Computed values

ordered Ga<sub>0.75</sub>Al<sub>0.25</sub>P [P-43m, No. 215], Er replacing Ga, an ordered alloy; DD-RSH-CAM; only stable charge state q: 0.00 e
YAG garnet, Er replacing Y; DD-RSH-CAM (remark: a further charge may be stable); only stable charge state q: 0.00 e
zinc-blende aluminum phosphide, Ar interstitial; HSE06 hybrid DFT (remark: a lower state may be missing; this method missed its lab check); only stable charge state q: 0.00 e
cubic Sc2O3 [Ia-3], Gd on Sc's site, on the 24d site with 6 O neighbours at a mean 2.12 Å; r2SCAN with HSE06 band edges (remark: a further charge may be stable); only stable charge state q: 0.00 e
ordered In<sub>0.25</sub>Al<sub>0.75</sub>P [P-43m, No. 215], Ga replacing In, an ordered alloy; HSE06 hybrid DFT; only stable charge state q: 0.00 e
rhombohedral bismuth selenide, Te replacing Se, on the 6c site with 3 Bi neighbours at a mean 2.85 Å; DD-RSH-CAM (remark: this method missed its lab check); only stable charge state q: 0.00 e
cubic BAs [F-43m], interstitial Pd; DD-RSH-CAM (remark: a lower state may be missing; a further charge may be stable; this method missed its lab check); only stable charge state q: 0.00 e
monoclinic arsenic triselenide [P2<sub>1</sub>/c, No. 14], Li interstitial; r2SCAN+rVV10 with HSE06 band edges (remark: the carriers may be the host's own; a lower state may be missing; a further charge may be stable); only stable charge state q: 1 e
zinc-blende GaSb [F-43m], interstitial Pd; DD-RSH-CAM (remark: a lower state may be missing; a further charge may be stable; this method missed its lab check); only stable charge state q: 0.00 e
macedonite (lead titanate), Ca replacing Pb; DD-RSH-CAM; only stable charge state q: 0.00 e
luzonite-type Ga<sub>0.75</sub>Al<sub>0.25</sub>As, In replacing Al, an ordered alloy; HSE06 hybrid DFT; only stable charge state q: 0.00 e